Crystal, Space group, Case, Functional, Remark, Work function [eV]
AlSr, -, "(11-20) slab, about 9 Å thick, with Ga for the outermost Al", HSE, -, 3.11
orthorhombic NbYN2(100) surface, Pnma, 14.0 Å film, r2SCAN+SOC, -, 3.82
rhombohedral MoCu2Cl6, R-3, "two-dimensional (2D) nanosheet, 1 layer", MS-B86bl, -, 5.72
W3B2, P4/mbm, "(101) surface, 8.4 Å film", r²SCAN, -, 4.22
monoclinic Sc6GeSe2S3(010) surface, C2/m, 16.8 Å film, HSEsol, -, 3.00
monoclinic InAgKCl6(100) surface, C2, 13.8 Å film, GGA-PBEsol, -, 6.40
tetragonal BiYLa(100) surface, P4/nmm, 11.5 Å film, BEEF-vdW, -, 3.34
LaAuCuGa2, P4/nmm, "(110) surface, 8.7 Å film", DFT-LDA, -, 4.11
ZnCo2Si, -, "(110) slab, about 11 Å thick (on the ordered crystal's own axes), with Fe for the outermost Co", r²SCAN, doubtful, 4.62
monoclinic GaNi4Ta(010) surface, C2/m, 15.5 Å film, HSE, -, 4.65
monoclinic In4Au5Ni(010) surface, C2/m, 8.0 Å film, HSE, doubtful, 4.29
trigonal RuNb2(10-10) surface, P-3m1, 3.9 Å film, MS1, -, 3.91
hexagonal Ga2PdPtZr2(11-20) surface, P-6m2, 11.2 Å film, r²SCAN, -, 4.55
tetragonal Ga2V6C(101) surface, I4/mmm, 4.4 Å film, DFT-LDA, -, 4.42
rhombohedral Sn2HfMg(10-10) surface, R-3m, 8.6 Å film, AM05, -, 3.52
rhombohedral Ti2SbTe2, R-3m, "two-dimensional (2D) nanosheet, 2 layers", HSEsol, -, 4.78